Relaxed structures from a DFT study of Mn on W's site beside O on Se's site in free-standing monolayer 2H-WSe2

They can include metastable forms and reference structures, such as a clean host or a free molecule. Learned potentials proposed many of the starting structures, and made any amorphous part.

A slab (MnOSe71W35, charge -1, net moment 2 μB), relaxed in HSE06:
108
Lattice="19.7233 0 0 -9.8616 17.0809 0 0 0 19" pbc="T T F"
Se -0.001 2.063 7.671
Se -1.667 4.809 7.911
Se 1.667 4.81 7.911
Se 3.247 1.903 7.953
Se 6.559 1.899 7.99
Se 9.861 1.9 8.002
Se 13.164 1.899 7.99
Se 16.476 1.904 7.953
Se 4.932 4.746 7.977
Se 8.216 4.738 8.005
Se 11.506 4.738 8.005
Se 14.79 4.747 7.976
Se -3.294 7.613 7.977
Se 0.001 7.64 7.951
Se 3.295 7.613 7.979
Se 6.574 7.584 8.003
Se 9.861 7.578 8.008
Se 13.15 7.584 8.001
Se -4.933 10.439 7.995
Se 4.934 10.439 7.996
Se 8.213 10.415 8.005
Se 11.51 10.415 8.004
Se -1.645 10.458 7.987
Se 1.647 10.458 7.987
Se 9.861 13.227 7.972
Se -6.576 13.271 7.979
Se -3.289 13.287 7.994
Se 0.001 13.296 7.992
Se 3.29 13.287 7.995
Se 6.576 13.271 7.98
Se -8.254 16.107 7.979
Se -4.926 16.118 7.958
Se -1.646 16.137 7.996
Se 1.645 16.137 7.996
Se 4.926 16.119 7.959
Se 8.254 16.108 7.98
W -1.52 2.895 9.512
W 1.519 2.895 9.51
W 13.169 -0.001 9.645
Mn -0.001 0.093 9.553
W 4.889 2.849 9.63
W 14.833 2.85 9.629
W -3.285 5.705 9.625
W 0 5.724 9.58
W 3.285 5.705 9.626
W -1.641 8.553 9.636
W 1.642 8.553 9.636
W -4.941 14.241 9.644
W 4.942 14.241 9.645
W 8.244 14.165 9.637
W 11.479 14.164 9.636
W -6.575 17.053 9.604
W -3.308 17.079 9.645
W 6.574 17.055 9.605
W 9.861 0.003 9.658
W 8.205 2.838 9.66
W 11.517 2.839 9.66
W 6.563 5.684 9.658
W 9.861 5.682 9.668
W 13.16 5.684 9.657
W -4.926 8.541 9.656
W 4.927 8.541 9.657
W 8.215 8.523 9.668
W 11.509 8.523 9.667
W -6.568 11.385 9.658
W -3.29 11.389 9.654
W 0.001 11.399 9.651
W 3.291 11.39 9.655
W 6.569 11.386 9.659
W 9.862 11.362 9.66
W -1.645 14.238 9.654
W 1.646 14.239 9.654
O -0.002 2.089 10.516
Se 3.14 1.906 11.221
Se 16.582 1.907 11.221
Se -1.604 4.726 11.247
Se 1.603 4.725 11.247
Se -8.294 16.176 11.222
Se 8.294 16.177 11.223
Se 6.526 1.897 11.303
Se 9.861 1.896 11.319
Se 13.196 1.898 11.303
Se 4.898 4.731 11.301
Se 8.206 4.733 11.322
Se 11.517 4.733 11.321
Se 14.825 4.732 11.3
Se -3.272 7.586 11.302
Se 0 7.585 11.282
Se 3.272 7.586 11.304
Se 6.562 7.579 11.322
Se 9.862 7.578 11.329
Se 13.162 7.579 11.321
Se -4.927 10.438 11.319
Se -1.641 10.441 11.308
Se 1.642 10.441 11.309
Se 4.928 10.438 11.321
Se 8.211 10.425 11.322
Se 11.513 10.425 11.321
Se -6.583 13.292 11.316
Se -3.297 13.293 11.309
Se 0 13.293 11.316
Se 3.297 13.293 11.31
Se 6.584 13.293 11.317
Se 9.862 13.253 11.323
Se -4.962 16.139 11.304
Se -1.657 16.139 11.31
Se 1.657 16.14 11.311
Se 4.962 16.14 11.305

A slab (MnOSe71W35, charge -1, net moment 4 μB), relaxed in HSE06:
108
Lattice="19.7233 0 0 -9.8616 17.0809 0 0 0 19" pbc="T T F"
Se -0.021 2.05 7.669
Se -1.673 4.824 7.895
Se 1.661 4.791 7.916
Se 0.003 7.637 7.95
Se 3.244 1.899 7.955
Se 6.558 1.899 7.992
Se 9.857 1.902 8.003
Se 13.154 1.903 7.992
Se 16.461 1.909 7.96
Se 4.93 4.743 7.98
Se 8.213 4.74 8.006
Se 11.5 4.742 8.006
Se 14.781 4.754 7.973
Se -3.296 7.616 7.975
Se 3.294 7.607 7.979
Se 6.572 7.587 8.004
Se 9.858 7.583 8.009
Se 13.145 7.59 8.001
Se -4.928 10.435 7.994
Se 4.936 10.44 7.999
Se 8.214 10.424 8.01
Se 11.509 10.421 8.007
Se -1.641 10.456 7.985
Se 1.65 10.456 7.987
Se 9.864 13.244 7.98
Se -6.555 13.255 7.977
Se -3.278 13.283 7.994
Se 0.005 13.294 7.992
Se 3.291 13.286 7.999
Se 6.581 13.282 7.992
Se -8.195 16.075 7.965
Se -4.907 16.114 7.963
Se -1.639 16.135 7.996
Se 1.641 16.137 7.998
Se 4.907 16.115 7.952
Se 8.239 16.138 8.004
W -1.539 2.927 9.506
W 1.503 2.87 9.511
W 4.887 2.845 9.631
W 14.821 2.862 9.629
W -3.29 5.709 9.621
W -0.008 5.719 9.577
W 3.28 5.698 9.626
W 1.643 8.549 9.636
W -1.64 8.551 9.634
W -4.927 14.232 9.647
W 8.246 14.187 9.645
W 11.513 14.155 9.64
Mn -9.744 17.057 9.569
W -6.556 17.05 9.609
W -3.296 17.078 9.648
W 3.301 17.079 9.648
W 6.519 17.065 9.612
W 9.86 0.005 9.66
W 8.202 2.841 9.662
W 11.51 2.842 9.661
W 6.56 5.685 9.659
W 9.857 5.687 9.669
W 13.155 5.69 9.656
W -4.927 8.541 9.655
W 4.925 8.54 9.658
W 8.213 8.528 9.67
W 11.505 8.528 9.668
W -6.56 11.378 9.661
W -3.284 11.385 9.654
W 0.004 11.395 9.651
W 3.291 11.388 9.657
W 6.569 11.389 9.664
W 9.864 11.373 9.664
W -1.638 14.236 9.656
W 1.645 14.238 9.657
W 4.936 14.247 9.651
O -0.039 2.058 10.481
Se 3.138 1.902 11.226
Se 16.567 1.917 11.217
Se 1.594 4.71 11.242
Se -8.229 16.137 11.25
Se 8.28 16.205 11.217
Se 6.527 1.898 11.305
Se 9.857 1.899 11.321
Se 13.187 1.903 11.304
Se -1.612 4.739 11.253
Se 4.894 4.729 11.301
Se 8.203 4.736 11.323
Se 11.512 4.738 11.321
Se 14.818 4.741 11.301
Se -3.272 7.587 11.301
Se 0.001 7.581 11.28
Se 3.269 7.58 11.304
Se 6.56 7.581 11.323
Se 9.859 7.583 11.331
Se 13.159 7.583 11.322
Se -4.921 10.433 11.322
Se -1.637 10.436 11.309
Se 1.643 10.436 11.31
Se 4.928 10.437 11.323
Se 8.213 10.432 11.325
Se 11.513 10.428 11.324
Se -6.562 13.276 11.323
Se -3.285 13.286 11.313
Se 0.004 13.288 11.318
Se 3.295 13.29 11.313
Se 6.587 13.301 11.317
Se 9.868 13.268 11.325
Se -4.941 16.133 11.307
Se -1.65 16.136 11.315
Se 1.652 16.14 11.313
Se 4.939 16.137 11.322

A slab (MnOSe71W35, charge -2, net moment 3 μB), relaxed in r2SCAN+rVV10:
108
Lattice="19.7951 0 0 -9.8975 17.143 0 0 0 19" pbc="T T F"
Se -0.029 2.008 7.669
Se 16.495 1.937 7.92
Se -1.677 4.801 7.912
Se 1.658 4.793 7.913
Se -0.003 7.651 7.949
Se 4.96 16.189 7.947
Se 3.236 1.901 7.957
Se 6.574 1.9 7.986
Se 9.89 1.905 7.998
Se 13.199 1.909 7.986
Se 4.941 4.755 7.976
Se 8.238 4.754 8.004
Se 11.539 4.759 8.001
Se 14.834 4.775 7.974
Se -3.306 7.635 7.971
Se 3.3 7.629 7.976
Se 6.592 7.612 7.999
Se 9.892 7.611 8.007
Se 13.192 7.618 7.999
Se -4.946 10.472 7.992
Se -1.647 10.488 7.982
Se 1.655 10.489 7.981
Se 4.954 10.48 7.993
Se 8.244 10.463 8.002
Se 11.551 10.462 8.001
Se -6.58 13.308 7.963
Se -3.292 13.329 7.988
Se 0.006 13.34 7.985
Se 3.307 13.339 7.989
Se 6.609 13.336 7.971
Se 9.898 13.295 7.974
Se -8.257 16.146 7.967
Se -4.934 16.169 7.952
Se -1.647 16.191 7.99
Se 1.655 16.196 7.987
Se 8.313 16.206 7.979
Mn 0.098 0.042 9.54
W -1.588 2.867 9.51
W 1.473 2.868 9.516
W 16.486 0.043 9.591
W 4.898 2.85 9.629
W 14.875 2.868 9.625
W -3.296 5.727 9.624
W -0.005 5.726 9.581
W 3.285 5.711 9.625
W -1.649 8.576 9.634
W 1.644 8.577 9.635
W 0.005 11.435 9.648
W 8.268 14.247 9.632
W 11.559 14.207 9.632
W -4.949 14.282 9.643
W 1.654 14.291 9.65
W 4.969 14.3 9.638
W -6.59 17.095 9.602
W -3.315 17.134 9.644
W 3.323 17.135 9.639
W 9.9 -0.001 9.655
W 8.226 2.845 9.659
W 11.548 2.852 9.658
W 6.578 5.704 9.658
W 9.89 5.706 9.668
W 13.197 5.712 9.657
W -4.941 8.569 9.656
W 4.94 8.57 9.655
W 8.239 8.56 9.667
W 11.547 8.563 9.667
W -6.585 11.428 9.657
W -3.295 11.426 9.652
W 3.301 11.432 9.651
W 6.595 11.442 9.657
W 9.899 11.417 9.659
W -1.645 14.284 9.651
O -0.023 2.039 10.506
Se 3.134 1.9 11.22
Se 16.606 1.93 11.243
Se -1.619 4.719 11.245
Se -8.304 16.218 11.221
Se 8.358 16.292 11.196
Se 6.543 1.898 11.305
Se 9.891 1.9 11.32
Se 13.234 1.904 11.3
Se 1.596 4.716 11.25
Se 4.907 4.739 11.302
Se 8.228 4.749 11.323
Se 11.551 4.753 11.325
Se 14.87 4.757 11.3
Se -3.283 7.608 11.307
Se -0.003 7.6 11.283
Se 3.278 7.604 11.303
Se 6.58 7.608 11.324
Se 9.892 7.612 11.331
Se 13.205 7.612 11.323
Se -4.94 10.472 11.321
Se -1.642 10.472 11.309
Se 1.65 10.474 11.31
Se 4.947 10.481 11.318
Se 8.241 10.474 11.322
Se 11.553 10.472 11.324
Se -6.59 13.333 11.326
Se -3.299 13.335 11.312
Se 0.007 13.337 11.315
Se 3.316 13.347 11.306
Se 9.898 13.325 11.314
Se 6.615 13.362 11.316
Se -4.97 16.189 11.308
Se -1.657 16.192 11.311
Se 1.67 16.198 11.31
Se 5 16.214 11.296

A slab (MnOSe71W35, charge -2, net moment 3 μB), relaxed in r2SCAN+rVV10:
108
Lattice="19.7951 0 0 -9.8975 17.143 0 0 0 19" pbc="T T F"
Se 0 2.089 7.644
Se -1.676 4.825 7.916
Se 1.677 4.825 7.916
Se 3.266 1.897 7.962
Se 6.586 1.904 8.007
Se 9.898 1.905 8.022
Se 13.21 1.904 8.007
Se 16.529 1.897 7.962
Se 4.952 4.762 7.992
Se 8.248 4.756 8.024
Se 11.548 4.756 8.024
Se 14.843 4.762 7.992
Se -3.308 7.64 7.992
Se 3.308 7.64 7.992
Se 6.6 7.616 8.022
Se 9.898 7.611 8.03
Se 13.196 7.615 8.022
Se 0 7.665 7.962
Se -4.95 10.477 8.014
Se -1.652 10.495 8.003
Se 1.652 10.495 8.003
Se 4.95 10.477 8.014
Se 8.246 10.463 8.029
Se 11.549 10.463 8.029
Se -6.6 13.319 8.008
Se -3.3 13.334 8.013
Se 0 13.341 8.009
Se 3.301 13.334 8.013
Se 6.6 13.319 8.008
Se 9.898 13.302 8.009
Se -8.265 16.165 7.995
Se -4.936 16.177 7.986
Se -1.647 16.191 8.012
Se 1.648 16.191 8.012
Se 4.937 16.177 7.986
Se 8.266 16.166 7.996
Mn -0.001 0.269 9.528
W -1.525 2.901 9.514
W 1.526 2.901 9.513
W 4.907 2.857 9.646
W 14.889 2.857 9.646
W -3.295 5.726 9.64
W 0 5.74 9.589
W 3.296 5.726 9.64
W -6.608 17.106 9.626
W 6.608 17.106 9.626
W 9.898 -0.001 9.679
W 8.235 2.849 9.681
W 11.56 2.849 9.681
W 6.586 5.706 9.678
W 9.898 5.706 9.691
W 13.209 5.705 9.678
W -4.942 8.572 9.677
W -1.647 8.58 9.653
W 1.647 8.58 9.653
W 4.942 8.572 9.677
W 8.244 8.56 9.692
W 11.551 8.56 9.692
W -6.586 11.425 9.684
W -3.299 11.429 9.676
W 0 11.436 9.671
W 3.299 11.429 9.676
W 6.586 11.425 9.684
W 9.898 11.416 9.69
W 8.261 14.234 9.676
W 11.534 14.234 9.676
W -4.952 14.288 9.671
W -1.649 14.286 9.676
W 1.649 14.286 9.676
W 4.952 14.288 9.672
W -3.307 17.139 9.666
W 3.307 17.139 9.666
O 0 2.105 10.536
Se 3.145 1.907 11.235
Se 16.651 1.907 11.236
Se 6.548 1.904 11.326
Se 9.898 1.902 11.343
Se 13.247 1.904 11.326
Se -1.607 4.734 11.259
Se 1.608 4.734 11.259
Se 4.912 4.745 11.32
Se 14.883 4.745 11.32
Se 8.235 4.751 11.346
Se 11.561 4.751 11.346
Se -3.281 7.609 11.324
Se 0 7.605 11.299
Se 3.281 7.609 11.324
Se 6.584 7.608 11.346
Se 13.211 7.608 11.346
Se -4.941 10.473 11.347
Se -1.645 10.473 11.332
Se 1.646 10.473 11.332
Se 4.941 10.473 11.347
Se -6.599 13.336 11.346
Se -3.304 13.338 11.337
Se 0 13.336 11.34
Se 3.304 13.338 11.337
Se 6.599 13.336 11.346
Se -8.277 16.214 11.291
Se -4.974 16.203 11.324
Se -1.659 16.194 11.337
Se 1.66 16.194 11.338
Se 4.974 16.203 11.324
Se 8.276 16.213 11.293
Se 9.898 7.609 11.356
Se 8.241 10.469 11.351
Se 11.555 10.469 11.351
Se 9.898 13.322 11.354

A slab (MnOSe71W35, charge -2, net moment 5 μB), relaxed in r2SCAN+rVV10:
108
Lattice="19.7951 0 0 -9.8975 17.143 0 0 0 19" pbc="T T F"
Se -0.003 2.006 7.67
Se 16.507 1.926 7.92
Se -1.672 4.789 7.916
Se 1.668 4.824 7.889
Se -0.005 7.654 7.942
Se -4.911 16.162 7.931
Se 4.938 16.182 7.948
Se 8.233 16.155 7.942
Se 3.242 1.905 7.968
Se 6.581 1.904 7.984
Se 9.894 1.908 7.993
Se 13.203 1.91 7.983
Se 4.95 4.761 7.966
Se 8.245 4.757 7.999
Se 11.545 4.76 7.997
Se 14.839 4.771 7.972
Se -3.305 7.631 7.968
Se 3.304 7.636 7.969
Se 6.597 7.616 7.993
Se 9.897 7.614 8.002
Se 13.195 7.619 7.997
Se -4.948 10.474 7.989
Se -1.65 10.488 7.977
Se 1.65 10.489 7.974
Se 4.948 10.476 7.985
Se 8.246 10.466 7.998
Se 11.552 10.468 8
Se -6.585 13.32 7.97
Se -3.293 13.327 7.988
Se 0.001 13.339 7.98
Se 3.295 13.333 7.982
Se 6.586 13.317 7.962
Se 9.898 13.308 7.974
Se -8.251 16.182 7.993
Se -1.643 16.193 7.988
Se 1.649 16.194 7.982
W -1.56 2.846 9.506
W 1.489 2.925 9.509
W 16.467 0.03 9.591
W 4.908 2.864 9.626
W 14.884 2.863 9.623
W -3.293 5.724 9.621
W 0.007 5.731 9.574
W 3.293 5.72 9.617
W -1.649 8.576 9.63
W 1.642 8.579 9.628
W 4.942 8.572 9.649
W -3.296 11.424 9.65
W 0.002 11.434 9.643
W 3.296 11.428 9.646
W 8.236 14.225 9.629
W 11.556 14.226 9.635
W -4.945 14.29 9.643
W -1.644 14.284 9.649
W 1.648 14.289 9.646
W 4.953 14.288 9.635
Mn 9.81 17.034 9.554
W -6.516 17.097 9.607
W -3.312 17.131 9.642
W 3.311 17.136 9.636
W 9.903 0.002 9.652
W 8.234 2.847 9.655
W 11.552 2.854 9.655
W 6.583 5.709 9.652
W 9.896 5.709 9.664
W 13.202 5.71 9.654
W -4.939 8.57 9.653
W 8.242 8.562 9.662
W 11.549 8.565 9.663
W -6.584 11.431 9.656
W 6.587 11.432 9.652
W 9.898 11.425 9.656
O 0.022 2.03 10.466
Se 3.142 1.908 11.205
Se 16.616 1.92 11.241
Se -1.608 4.71 11.234
Se -8.297 16.248 11.205
Se 8.268 16.226 11.244
Se 6.55 1.903 11.301
Se 9.895 1.903 11.317
Se 13.237 1.905 11.297
Se 1.608 4.745 11.258
Se 4.914 4.749 11.299
Se 8.233 4.753 11.317
Se 11.555 4.754 11.321
Se 14.875 4.754 11.297
Se -3.28 7.606 11.304
Se -0.003 7.602 11.277
Se 3.281 7.61 11.296
Se 6.584 7.611 11.318
Se 9.895 7.614 11.327
Se 13.208 7.613 11.319
Se -4.941 10.473 11.319
Se -1.643 10.47 11.306
Se 1.646 10.472 11.305
Se 4.941 10.476 11.314
Se 8.241 10.475 11.317
Se 11.553 10.477 11.319
Se -6.593 13.34 11.321
Se -3.297 13.332 11.309
Se 0.004 13.334 11.313
Se 3.303 13.339 11.304
Se 6.592 13.341 11.316
Se 9.893 13.334 11.31
Se -4.942 16.181 11.33
Se -1.652 16.194 11.308
Se 1.664 16.195 11.309
Se 4.977 16.204 11.292

A slab (MnOSe71W35, charge -2, net moment 3 μB), relaxed in HSE06:
108
Lattice="19.7233 0 0 -9.8616 17.0809 0 0 0 19" pbc="T T F"
Se -0.027 2.025 7.675
Se 16.433 1.932 7.924
Se -1.673 4.791 7.916
Se 1.655 4.793 7.909
Se -0.003 7.63 7.95
Se 3.219 1.894 7.968
Se 6.55 1.895 7.989
Se 9.854 1.9 7.999
Se 13.151 1.905 7.989
Se 4.924 4.739 7.976
Se 8.209 4.738 8.004
Se 11.498 4.743 8.002
Se 14.78 4.761 7.976
Se -3.294 7.61 7.973
Se 3.29 7.606 7.977
Se 6.569 7.585 7.999
Se 9.857 7.583 8.007
Se 13.146 7.591 8.001
Se -4.926 10.433 7.993
Se 4.936 10.442 7.993
Se 8.214 10.424 8.004
Se 11.511 10.422 8.003
Se -1.64 10.453 7.983
Se 1.65 10.455 7.981
Se 9.864 13.244 7.981
Se -6.552 13.256 7.97
Se -3.277 13.28 7.99
Se 0.007 13.294 7.987
Se 3.295 13.292 7.99
Se 6.582 13.283 7.973
Se -8.209 16.076 7.968
Se -4.908 16.107 7.954
Se -1.638 16.134 7.993
Se 1.65 16.139 7.988
Se 4.94 16.132 7.953
Se 8.266 16.132 7.977
W -1.588 2.866 9.511
W 1.47 2.888 9.516
Mn 0.063 0.022 9.551
W 16.421 0.047 9.593
W 4.882 2.844 9.628
W 14.82 2.862 9.625
W -3.287 5.712 9.623
W -0.002 5.716 9.579
W 3.276 5.696 9.623
W -1.643 8.549 9.633
W 1.638 8.551 9.632
W 0.006 11.396 9.646
W 3.29 11.392 9.649
W 11.521 14.149 9.635
W -4.924 14.229 9.644
W 1.648 14.242 9.648
W 4.95 14.247 9.638
W 8.232 14.183 9.633
W -6.551 17.026 9.606
W -3.299 17.073 9.643
W 3.309 17.076 9.638
W 9.866 0.002 9.653
W 8.197 2.836 9.657
W 11.505 2.845 9.657
W 6.555 5.684 9.654
W 9.855 5.686 9.666
W 13.148 5.692 9.655
W -4.923 8.539 9.654
W 4.924 8.541 9.652
W 8.209 8.528 9.664
W 11.505 8.53 9.665
W -6.557 11.381 9.657
W -3.281 11.385 9.651
W 6.569 11.397 9.655
W 9.864 11.37 9.659
W -1.636 14.234 9.65
O -0.015 2.055 10.496
Se 3.121 1.896 11.21
Se 16.542 1.926 11.24
Se -1.614 4.712 11.24
Se -8.252 16.141 11.232
Se 8.303 16.208 11.211
Se 6.52 1.894 11.3
Se 9.855 1.896 11.315
Se 13.185 1.9 11.295
Se 1.593 4.718 11.251
Se 4.89 4.726 11.297
Se 8.198 4.733 11.317
Se 11.509 4.737 11.32
Se 14.815 4.744 11.296
Se -3.27 7.585 11.303
Se -0.003 7.58 11.278
Se 3.268 7.582 11.296
Se 6.556 7.58 11.318
Se 9.856 7.584 11.325
Se 13.158 7.585 11.319
Se -4.919 10.433 11.318
Se -1.634 10.437 11.304
Se 1.645 10.439 11.304
Se 4.929 10.442 11.313
Se 8.21 10.433 11.317
Se 11.513 10.431 11.32
Se -6.56 13.278 11.323
Se -3.282 13.285 11.308
Se 0.009 13.29 11.31
Se 3.303 13.299 11.301
Se 6.586 13.306 11.313
Se 9.862 13.27 11.31
Se -4.941 16.126 11.309
Se -1.647 16.135 11.307
Se 1.664 16.14 11.306
Se 4.979 16.155 11.291

A slab (MnOSe71W35, charge -2, net moment 3 μB), relaxed in HSE06:
108
Lattice="19.7233 0 0 -9.8616 17.0809 0 0 0 19" pbc="T T F"
Se 0 2.088 7.666
Se -1.67 4.822 7.907
Se 1.67 4.822 7.906
Se 3.247 1.89 7.965
Se 6.561 1.899 7.997
Se 9.862 1.9 8.01
Se 13.163 1.898 7.998
Se 16.476 1.889 7.967
Se 4.933 4.745 7.982
Se 8.218 4.74 8.011
Se 11.506 4.739 8.012
Se 14.791 4.745 7.983
Se -3.296 7.616 7.981
Se 0 7.645 7.952
Se 3.296 7.617 7.98
Se 6.575 7.588 8.008
Se 9.862 7.583 8.015
Se 13.149 7.587 8.008
Se -4.93 10.439 8
Se 4.93 10.439 8
Se 8.214 10.423 8.013
Se 11.51 10.423 8.013
Se -1.646 10.46 7.99
Se 1.646 10.46 7.99
Se 9.861 13.248 7.989
Se -6.57 13.266 7.994
Se -3.285 13.285 8
Se 0 13.295 7.997
Se 3.286 13.286 8.001
Se 6.569 13.266 7.995
Se -8.197 16.087 7.964
Se -4.908 16.117 7.972
Se -1.639 16.134 8.001
Se 1.64 16.134 8.002
Se 4.908 16.117 7.974
Se 8.197 16.087 7.966
W -1.524 2.921 9.513
W 1.524 2.921 9.512
Mn -0.001 0.243 9.57
W 4.891 2.849 9.634
W 14.832 2.849 9.636
W -3.285 5.711 9.628
W 0 5.731 9.58
W 3.285 5.711 9.627
W -1.641 8.555 9.638
W 1.642 8.555 9.638
W 11.493 14.173 9.649
W -6.566 17.033 9.615
W 6.566 17.033 9.617
W 9.862 0.001 9.665
W 8.206 2.84 9.666
W 11.517 2.84 9.667
W 6.563 5.686 9.662
W 9.862 5.686 9.673
W 13.161 5.686 9.662
W -4.925 8.543 9.661
W 4.925 8.543 9.661
W 8.215 8.527 9.673
W 11.509 8.527 9.673
W -6.559 11.379 9.666
W -3.286 11.388 9.66
W 0 11.397 9.655
W 3.286 11.388 9.661
W 6.56 11.379 9.667
W 9.862 11.371 9.669
W -4.928 14.236 9.654
W -1.642 14.235 9.661
W 1.642 14.235 9.662
W 4.928 14.236 9.656
W 8.23 14.173 9.65
W -3.29 17.078 9.653
W 3.29 17.077 9.654
O 0 2.141 10.536
Se 3.138 1.9 11.218
Se 16.586 1.9 11.219
Se 6.527 1.899 11.308
Se 9.861 1.897 11.325
Se 13.196 1.899 11.31
Se -1.604 4.74 11.254
Se 1.605 4.739 11.253
Se 4.897 4.732 11.303
Se 8.206 4.736 11.326
Se 11.518 4.736 11.326
Se 14.827 4.732 11.304
Se -3.271 7.589 11.306
Se 0 7.589 11.283
Se 3.271 7.589 11.306
Se 6.561 7.581 11.325
Se 9.862 7.582 11.334
Se 13.162 7.581 11.326
Se -4.922 10.436 11.327
Se -1.64 10.439 11.313
Se 1.64 10.439 11.313
Se 4.922 10.435 11.328
Se 8.211 10.43 11.328
Se 11.513 10.43 11.328
Se -6.575 13.284 11.321
Se -3.291 13.289 11.319
Se 0 13.288 11.323
Se 3.29 13.288 11.32
Se 6.575 13.283 11.322
Se 9.862 13.269 11.327
Se -8.229 16.143 11.274
Se -4.941 16.139 11.31
Se -1.65 16.135 11.32
Se 1.65 16.135 11.321
Se 4.941 16.138 11.312
Se 8.229 16.142 11.275

A slab (MnOSe71W35, charge -2, net moment 5 μB), relaxed in HSE06:
108
Lattice="19.7233 0 0 -9.8616 17.0809 0 0 0 19" pbc="T T F"
Se -0.004 2.022 7.672
Se 16.442 1.921 7.921
Se -1.669 4.779 7.917
Se 1.663 4.815 7.888
Se -0.005 7.631 7.942
Se -4.89 16.101 7.933
Se 4.922 16.125 7.95
Se 8.205 16.092 7.947
Se 3.227 1.899 7.975
Se 6.556 1.896 7.985
Se 9.858 1.901 7.993
Se 13.154 1.904 7.984
Se 4.932 4.745 7.966
Se 8.214 4.74 7.999
Se 11.502 4.743 7.996
Se 14.784 4.757 7.971
Se -3.294 7.606 7.967
Se 3.292 7.611 7.969
Se 6.573 7.588 7.992
Se 9.86 7.586 8.001
Se 13.147 7.591 7.996
Se -4.929 10.435 7.989
Se 4.93 10.438 7.985
Se 8.215 10.426 7.999
Se 11.51 10.428 8.001
Se -1.644 10.452 7.977
Se 1.645 10.453 7.974
Se -6.56 13.269 7.973
Se -3.28 13.279 7.989
Se 0.002 13.291 7.98
Se 3.285 13.286 7.983
Se 6.562 13.267 7.964
Se 9.862 13.254 7.98
Se -8.214 16.115 7.996
Se -1.636 16.134 7.989
Se 1.644 16.136 7.981
W -1.568 2.845 9.504
W 1.483 2.929 9.508
W 9.868 0.002 9.648
W 16.405 0.033 9.59
W 4.892 2.856 9.623
W 14.826 2.857 9.619
W -3.285 5.708 9.617
W 0.007 5.717 9.571
W 3.282 5.702 9.614
W 6.559 5.688 9.648
W 13.152 5.69 9.649
W -4.922 8.539 9.649
W -1.644 8.547 9.626
W 4.925 8.542 9.645
W 1.636 8.551 9.624
W -3.283 11.382 9.647
W 0.003 11.394 9.64
W 3.285 11.387 9.642
W 6.561 11.388 9.649
W -4.924 14.237 9.642
W -1.637 14.233 9.646
W 1.642 14.238 9.642
W 4.936 14.237 9.633
W 8.206 14.165 9.63
W 11.514 14.164 9.638
W -6.485 17.031 9.609
Mn 9.783 16.995 9.563
W -3.297 17.069 9.64
W 3.298 17.074 9.633
W 8.204 2.838 9.651
W 11.509 2.845 9.651
W 9.859 5.688 9.659
W 8.212 8.53 9.658
W 11.507 8.532 9.66
W -6.558 11.386 9.654
W 9.862 11.377 9.655
O 0.023 2.043 10.463
Se 3.131 1.905 11.197
Se 16.549 1.917 11.236
Se -1.606 4.701 11.228
Se -8.254 16.174 11.212
Se 8.231 16.158 11.247
Se 6.527 1.897 11.294
Se 9.859 1.897 11.31
Se 13.187 1.899 11.289
Se 1.603 4.738 11.254
Se 4.897 4.734 11.292
Se 8.203 4.736 11.31
Se 11.512 4.738 11.314
Se 14.818 4.74 11.29
Se -3.269 7.581 11.297
Se -0.004 7.579 11.271
Se 3.269 7.585 11.289
Se 6.559 7.583 11.311
Se 9.859 7.585 11.32
Se 13.159 7.585 11.313
Se -4.921 10.433 11.313
Se -1.636 10.434 11.299
Se 1.641 10.436 11.298
Se 4.922 10.437 11.308
Se 8.209 10.434 11.312
Se 11.512 10.435 11.314
Se -6.565 13.286 11.317
Se -3.283 13.283 11.303
Se 0.005 13.287 11.306
Se 3.292 13.292 11.297
Se 6.566 13.289 11.312
Se 9.857 13.277 11.307
Se -4.918 16.12 11.328
Se -1.643 16.135 11.302
Se 1.658 16.137 11.302
Se 4.959 16.146 11.286
